Calculated properties

Task: estimate the DFT (r2SCAN) result for Co at the Σ9 (114)[1-10] symmetric tilt grain boundary in fcc Cu (substituting for Cu 0.6 Å from the boundary plane, one solute atom per 1.08 nm²) (remark: this method missed its lab check).
Answer: E_seg vs. substitutional solute in bulk Cu (E_seg < 0: segregation favored) 0.07 eV

Q: What does HSE06 on r2SCAN geometries give for an O atom (bonded to 5 In; to 4 In without the defect; 2.76 Å from the defect) at an O vacancy holding one H (charge +1; as H on metal; the missing O was bonded to 3 In; nearest metals In at 1.9 Å, In at 2.3 Å, In at 2.4 Å, In at 3.4 Å and In at 4.0 Å) in amorphous In2O3 (remark: such values missed their lab check; a learned potential made the glass)?
A: The ¹⁷O quadrupole coupling constant (C_Q) is -1.08 MHz.

Q: What does HSE06-D3(BJ)//r2SCAN+rVV10 give for the reaction SiCl2(g) + Cl* → SiCl3* (insertion in a surface bond) at a surface Si atom on Cl-terminated Si(001)-(2×1) under −1.5% biaxial strain (periodic surface cell, 2.29 nm²) (remark: not checked against measurements)?
A: The ΔE_ads before reaction (negative if bound) is -0.38 eV and the ΔE_rxn from the separated reactants to the product is -1.64 eV.

Q: What does rev-vdW-DF2 give for Ti_Mo with adjacent adsorbed H in monolayer 2H-MoTe2 without substrate (remark: the same atoms are lower as another defect; not checked against measurements)?
A: The formation energy when neutral (from hcp Ti, H2 gas and bcc Mo) is 0.00 eV.

Q: What does DFT (r2SCAN) give for a metal with a share of the trapped electrons at an O vacancy (charge 0) in amorphous In-Ga mixed oxide with a molar In-to-Ga ratio of 1:5 (remark: such values missed their lab check; a learned potential made the glass; some sites include a lasting rearrangement of the glass)?
A: The average magnitude of C_Q(⁷¹Ga) over 12 such Ga sites is 22.4 MHz, the lowest gallium-71 quadrupolar coupling magnitude C_Q across 12 sites where the atom is gallium is 9.2 MHz, the upper end of the range of unsigned ⁷¹Ga quadrupole couplings C_Q at 12 such gallium sites is 34.0 MHz, the 1σ spread in the absolute ⁷¹Ga quadrupole coupling constant C_Q across 12 sites where the atom is Ga is 7.9 MHz, the size of the quadrupole coupling C_Q of ⁷¹Ga (mean over the 8 sites where it's bonded to 3 O) is 23.2 MHz and the size of the quadrupole coupling C_Q of ⁷¹Ga (mean over the 4 sites where it's bonded to 4 O) is 20.8 MHz.

Q: What does ωB97M-V//ωB97X-D3(BJ) give for the electron-induced loss of a singly charged iodine cation from gas-phase AsI2 leaving neutral AsI and 2 free electrons (remark: not checked against measurements)?
A: The thermodynamic energy threshold E_thr at 0 K is 12.20 eV.

Task: estimate the DFT (r2SCAN) result for a silicon monovacancy near the interface of Si3N4 with the (001) face of silicon (3.8 Å into the Si from interface 2, Si coordination 4) (remark: one site in one model; includes a wider rearrangement of the stack; the same calculation in HSE06 missed its lab check).
Answer: trap energy ET − EV for the 0/-1 transition, referenced to the Si valence band 0.47 eV

Task: estimate the HSE06 on r2SCAN geometries result for an In atom (bonded to 5 O and 1 H; to 6 O without the defect; 1.89 Å from the defect) at an O vacancy holding one H (charge -1; as H on metal; the missing O was bonded to 2 In, 1 Ga and 1 Zn; nearest metals In at 1.8 Å, In at 1.9 Å, In at 2.7 Å, In at 3.3 Å and Ga at 3.6 Å) in amorphous InGaZnO_x (In/Ga/Zn molar ratio 5/1/3) (remark: such values missed their lab check, which had only other elements; a learned potential made the glass; it may ionize in a larger cell; metals trap two of the electrons, and in HSE06 such forms are almost never as stable as charge +1).
Answer: ¹¹⁵In NQCC (C_Q) 192 MHz

Task: estimate the r2SCAN + SOC result for Ba5Al5Sn (P-6m2) (r2SCAN structure).
Answer: ballistic conductance per unit area across the (0001) plane 0.124 ×10¹⁵ S/m², ballistic conductance per unit area across the (10-10) plane 0.151 ×10¹⁵ S/m², ballistic conductance per unit area across the (11-20) plane 0.158 ×10¹⁵ S/m² and ballistic conductance per unit area across the (10-11) plane 0.160 ×10¹⁵ S/m²

Task: estimate the B2GP-PLYP-D3(BJ)//ωB97X-D3(BJ) result for the gas-phase dissociative electron attachment e⁻ + CrO2HEt → CrO2Et⁻ (rearranged) + H (remark: not checked against measurements; the double hybrid and the other functionals disagree).
Answer: thermodynamic energy threshold E_thr at 0 K 1.22 eV

Task: estimate the HSE06-D3(BJ)//r2SCAN+rVV10 result for the reaction Al* + F* + SiI4(g) → AlI* + SiFI3(g) at a top Al atom (originally bonded to 2 O and 2 F) on amorphous Al2O3 surface with an F coverage of 7.2 nm⁻² (1.11 nm^2 surface supercell) (remark: not checked against measurements; one patch of a glass that a learned potential made; the surface is metastable, as it has a lower form).
Answer: energy of reaction for ligand uptake -0.23 eV

Task: estimate the rev-vdW-DF2//r2SCAN+rVV10 result for dicobalt hexacarbonyl tert-butylacetylene adsorbed on a free monolayer of WSe2 (molecular adsorption, coverage 0.66 nm⁻²) (remark: not checked against measurements).
Answer: adsorption energy, negative when adsorption is favourable -0.70 eV